## Ni with Mg in solid solution (600 K)
r²SCAN results
free energy change per solute atom on segregation from the bulk to grain boundaries: -0.566 eV
lowest site segregation energy ΔE_seg: -0.675 eV
ΔV per solute atom: 4.361 Å³

## cubic ScPt3(110) on top of cubic AgI(110)
r2SCAN+rVV10 results
remark: this method failed a lab check: work of separation
work of separation W_sep: 1.63 J m⁻²

## tetragonal Pb2ZrTiO6(110) [perovskite (100)] deposited on cubic Co3O4(100)
r2SCAN+rVV10 with HSE06 band edges results
band offset VBM(Pb2ZrTiO6) − VBM(Co3O4): 1.24 eV

## PtS2 on MoS2
r2SCAN+rVV10 with HSE06 band edges results
remark: this method failed a lab check: barrier for holes
band offset VBM(MoS2) − VBM(PtS2): 0.646 eV

## Pd5B2/SiGe(100)
r²SCAN results
interface energy: 0.12 J m⁻²

## I4/mmm Sr4P2O(001) on Cm AlGa3N4(010) [wurtzite (11-20)]
r2SCAN+rVV10 with HSE06 band edges results
band offset VBM(Sr4P2O) − VBM(AlGa3N4): 1.65 eV
band offset CBM(Sr4P2O) − CBM(AlGa3N4): -0.17 eV

## Sb in place of Ge at the interface of NiGe(101) on Ge(111), 0.9×10¹⁴ per cm²
r²SCAN results
remark: an idealized interface; this method failed its lab check
change in the conduction-band Schottky barrier with dopant segregation (doped − undoped): 0.03 eV

## orthorhombic RuGa2(010) on top of hexagonal CuI(10-10)
r2SCAN+rVV10 results
work of separation W_sep: 1.20 J m⁻²
shortest nearest-neighbor distance across the interface: 2.42 Å
interfacial dipole energy: 0.29 eV